[hybrid DFT (HSE06)] AgInTeSe (Cc), (010) surface, ending in InTeSe over Ag, from the bulk band edges: electron affinity = 4.76 eV
[r2SCAN+U] BaCaFe4O8 (P-31m), (0001) surface, ending in half a plane of Ca over 3 O, from the bulk band edges: electron affinity = 0.52 eV
[r2SCAN+U+rVV10] MnC2O4·2H2O (C2/c), (001) surface, ending in 2 O over CH2, from the bulk band edges: electron affinity = 4.36 eV
[DFT (r2SCAN)] tetragonal Ba3Fe2O5Te (No. 123), (101)-oriented surface, outermost layer a half-occupied layer of BaTe, subsurface O, from the bulk band edges: electron affinity = 2.98 eV
[hybrid DFT (HSE06)] monoclinic P2S7 (No. 14), (100)-oriented surface, outermost layer S, subsurface S, from the bulk band edges: electron affinity = 3.98 eV
[DFT (r2SCAN)] monoclinic CoCr2Se4 (No. 12), (100)-oriented surface, outermost layer Cr, subsurface Se, from the bulk band edges: electron affinity = 5.96 eV
[hybrid DFT (HSE06)] tetragonal MgCdTe2 (No. 115), (100)-oriented surface, outermost layer MgTe, subsurface CdTe, from the bulk band edges: electron affinity = 3.62 eV
[r2SCAN+rVV10] triclinic C12H24Br2FeN24O6 (No. 2), (101)-oriented surface, outermost layer N (out of 4 N), subsurface H (out of HN2), C, N (out of HNBr) and H, from the bulk band edges: electron affinity = 4.17 eV
[hybrid DFT (HSE06)] orthorhombic MgZnO2 (No. 33), (010)-oriented surface, outermost layer MgZnO2, subsurface MgZnO2, pattern: 1 of 2 that end so, from the bulk band edges: electron affinity = 3.03 eV
[r2SCAN+rVV10] monoclinic Ba2SiP2 (No. 14), (001)-oriented surface, outermost layer Si, subsurface Ba, from the bulk band edges: electron affinity = 2.44 eV
[hybrid DFT (HSE06)] rhombohedral strontium orthoborate (No. 167), (01-12)-oriented surface, outermost layer O, subsurface Sr, from the bulk band edges: electron affinity = -0.22 eV
[r2SCAN+rVV10] TeSe2 (R-3m), (10-110) surface, ending in Se over Se, Te and Se, from the bulk band edges: electron affinity = 5.25 eV
[hybrid DFT (HSE06)] orthorhombic scandium orthotantalate (No. 30), (010)-oriented surface, outermost layer O, subsurface O and ScTa, from the bulk band edges: electron affinity = 4.49 eV
[hybrid DFT (HSE06)] trigonal InAlVF6 (No. 149), (11-20)-oriented surface, outermost layer F, subsurface F and F, from the bulk band edges: electron affinity = 2.07 eV
[r2SCAN+rVV10] tetragonal MgCd2ZnSe4 (No. 82), (001)-oriented surface, outermost layer Cd (out of MgCd), subsurface 2 Se, from the bulk band edges: electron affinity = 4.06 eV
[hybrid DFT (HSE06)] rhombohedral Sc3MoO6 (No. 148), (11-20)-oriented surface, outermost layer O, subsurface Sc, from the bulk band edges: electron affinity = 1.46 eV
[hybrid DFT (HSE06)] cubic Cd3BeSe4 (No. 215), (100)-oriented surface, outermost layer a half-occupied layer of Cd, subsurface 2 Se, from the bulk band edges: electron affinity = 3.76 eV
[r2SCAN+rVV10] orthorhombic Ba3Al2P4 (No. 62), (001)-oriented surface, outermost layer P, subsurface 2 Al, from the bulk band edges: electron affinity = 3.45 eV
[r2SCAN+U] FeAl2F9 (P-3m1), (01-11) surface, ending in half a plane of F over FeAl2F6, from the bulk band edges: electron affinity = 7.07 eV
[DFT (r2SCAN)] orthorhombic La3Gd5O12 (No. 24), (101)-oriented surface, outermost layer LaO2, subsurface Gd2O2, from the bulk band edges: electron affinity = 0.51 eV
[hybrid DFT (HSE06)] Nd3Au3Bi4 (I-43d), (110) surface, ending in NdAu over Bi, from the bulk band edges (remark: 4f levels left out): electron affinity = 3.50 eV
[DFT (r2SCAN)] monoclinic CsLaP4O12 (No. 4), (001)-oriented surface, outermost layer O (out of PO), subsurface P (out of PO) and O, from the bulk band edges: electron affinity = 2.46 eV
[DFT (r2SCAN)] Mg3ZnO4 (Pmmm), (001) surface, ending in half a plane of ZnO over MgO, from the bulk band edges: electron affinity = 1.93 eV
[r2SCAN+rVV10] trigonal W2MoSe6 (No. 156), (0001)-oriented surface, outermost layer Se, subsurface W, Se, Se, W, Se and Se, from the bulk band edges: electron affinity = 3.98 eV
[r2SCAN+rVV10] In2Te2Se (Cc), (010) surface, ending in TeSe over In, from the bulk band edges: electron affinity = 4.16 eV
[DFT (r2SCAN)] tetragonal Zr3Pd4Bi2Sb2 (No. 121), (101)-oriented surface, outermost layer a half-occupied layer of Bi, subsurface Pd, from the bulk band edges: electron affinity = 3.84 eV
[r2SCAN+rVV10] MgCd2Te3 (Cc), (010) surface, ending in Cd2Te2 over MgCdTe2, from the bulk band edges: electron affinity = 4.00 eV
[DFT (r2SCAN)] rocksalt potassium hydride, (100)-oriented surface, outermost layer KH, subsurface KH, from the bulk band edges: electron affinity = 0.22 eV
[DFT (r2SCAN)] tetragonal Mg2SnSiP4 (No. 82), (110)-oriented surface, outermost layer MgSiP2, subsurface P, from the bulk band edges: electron affinity = 3.84 eV
[DFT (r2SCAN)] rhombohedral AgBiSe2 (R-3m), (0001) surface, ending in half a plane of Ag over Se, from the bulk band edges: electron affinity = 4.29 eV
[hybrid DFT (HSE06)] monoclinic Sr2ZnSbN (No. 11), (10-1)-oriented surface, outermost layer Sb, subsurface Sr, from the bulk band edges: electron affinity = 2.67 eV
[hybrid DFT (HSE06)] Ba2GeP2 (P21/c), (010) surface, ending in Ge over 2 P, from the bulk band edges: electron affinity = 2.93 eV